Calculations on AuInSn (space group C2/m) with r2SCAN yield a formation energy per atom of -0.09 eV atom⁻¹. With PBEsol, we obtain for a (1 1 0) slab of Cr2Nb2CN (space group P4mm, #99) (6.4 Å thick film) (remark: doubtful) a N(E) within ~0.2 eV of E_F of 0.631 states/eV per atom. When Al3Zr (phase not stated) is measured, the work function is 3.31 eV (1400 K, approximate). Calculations on a (1 0 0) slab of tetragonal Al3Zr (8.0 Å thick film) with r²SCAN+D3(BJ) yield an E_vac − E_F of 4.30 eV. With PBE, we obtain for GaAl3N4 (space group P3m1) a formation energy per atom of -1.17 eV atom⁻¹. Calculations on SnNbS4 (space group P2/m, #10) with r²SCAN+D3(BJ) yield a N(E) within ~0.2 eV of E_F of 0.434 states/eV per atom. With r²SCAN+D3(BJ)-ATM, we obtain for the neutral Y vacancy in thortveitite-type Y2Si2O7 (supercell size: 33 atoms) a total spin moment m_s of the cell of 3 μB and a maximum site-projected spin moment of 0.522 μB. With PBE+D3, we obtain for a neutral Pb-on-Hg antisite in HgPbSTe (space group R3m, #160) (32-atom supercell, elemental reference states) (remark: doubtful: it includes the strain energy of another functional's geometry) a defect formation enthalpy ΔH_f of 0.00 eV. Calculations on a 2D slab of Hf2SeS3 with HSE03 (remark: doubtful: it includes the strain energy of another functional's geometry) yield a mixing energy relative to isostructural HfS2 and HfSe2 sheets of 1.138 meV/atom.